RhTiGe in P6₃/mmc / vdW-DF3-opt1 / computed energy band gap: 0.00 eV
Nb₅As₄ in I4/m / GGA-PBEsol / density of states N(E) averaged over approximately E_F ± 0.4 eV: 0.416 states/eV per atom
In2Al5P3As4 in R3m, Te substituting for P (next to 4 Al), 1 in 9 / r²SCAN / a: 4.067 Å / c-axis length: 69.59 Å / average bond length at the dopant site (4 nearest neighbors): 2.728 Å / relative change in mean atomic volume: 1.640 %
In2Al2AsSb3 in P1, (010) surface, 11.0 Å film / r²SCAN / E_vac − E_CBM: 4.09 eV
CuYP(110) slab in I4₁md, film 6.9 angstroms in thickness / r2SCAN+SOC / WF: 3.36 eV
CuCo₄ in I4/m / GGA-PBEsol / cell volume per atom: 10.6 Å³ per atom
Li2BaSrSb2 in P-3m1, (11-20) surface, 9.7 Å film / TASK / ionisation energy: 3.23 eV
Ca3ZnAl3Sn2 in P31m, neutral Al vacancy, 27-atom cell / GGA-PBEsol / density of states N(E) averaged over approximately E_F ± 0.4 eV: 0.327 states/eV per atom
Ti₂Hf₃S₄Se₆, sheet / HISS (remark: doubtful) / computed largest gap near E_F: 1.309 eV / computed energy of the lowest unoccupied state relative to the highest occupied state: 1.309 eV
PtSn₂HfS₈ in C2/m, point defect Ga_Sn, 1 out of 4 / HSE06 / computed energy of the lowest unoccupied state relative to the highest occupied state: 0.000 eV
Sc2AsTe in P63/mmc, (11-20) surface, 7.8 Å film / r²SCAN / WF: 3.85 eV
Ni₂CuTeO₆ in R3 / GGA-PBEsol / density of states N(E) averaged over approximately E_F ± 0.4 eV: 0.442 states/eV per atom / spin polarisation of the electronic states near the Fermi level: -56.68 % / highest spin moment of any atom: 1.397 Bohr magnetons
WNbTa₂C₄(110) slab in P4mm, film 11.1 angstroms in thickness / PET-OMAD-S (machine-learned potential) / E_surf: 1.42 J m⁻²
VCrCl4I2 in C2/m / optPBE-vdW (remark: not the ground state) / magnetization M: 0.62 μB per atom
La2PdNiSb2 in P-6m2 / PBEsol+DMFT / highest long-lived on-site d-electron moment in the paramagnetic (PM) phase: 0.051 Bohr magnetons / maximum short-time (τ = 0) d-shell moment: 0.965 Bohr magnetons / effective mass enhancement: 1.063
Bi₂MnMgS₄Br₂ in C2/m, point defect Br_S× (3-fold site), 30-atom supercell / EV93 (remark: not the ground state; doubtful: the moment doesn't fit the electron count, so bands are partly filled on this k-mesh) / M_tot per cell: 15 Bohr magnetons / highest spin moment of any atom: 4.362 Bohr magnetons
SnAu₂SrSeS₃ in P1 / GGA-PBEsol (remark: doubtful: the cell and its end members may not have kept one structure) / alloy formation enthalpy from the I222 parent compounds SrAu₂SnSe₄ and SrAu₂SnS₄: 2.359 meV/atom
VMgO₃ in Cmcm, point defect Mo_Mg, 25% Mo substitution / vdW-DF / computed largest gap near E_F: 2.076 eV / computed energy of the lowest unoccupied state relative to the highest occupied state: 0.405 eV
Au2Ag3In2 in C2/m / r2SCAN+SOC / density of states N(E) averaged over approximately E_F ± 0.4 eV: 0.264 states/eV per atom
CoMn₃(110) slab in Fm3̄m, film 4.0 angstroms in thickness / HSE06 / magnetization M: 3.81 μB per atom
Pd₂Cr₃(110) slab in I4/mmm, film 7.8 angstroms in thickness / GGA-PBEsol / computed energy band gap: 0.00 eV
NiAsO₄(110) slab in I4₁md, film 13.2 angstroms in thickness / HISS / computed energy band gap: 2.01 eV
Pd₄PtFe₅ in P4/mmm / GGA-PBEsol / polycrystalline shear wave velocity: 2.916 km/s / Debye temperature from elastic wave velocities: 409.6 K
Zn₁₂Ag₃Ti in P4/mmm, point defect V_Ag× (site 2 of 2), 32-atom supercell / GGA-PBEsol / density of states N(E) averaged over approximately E_F ± 0.4 eV: 0.340 states/eV per atom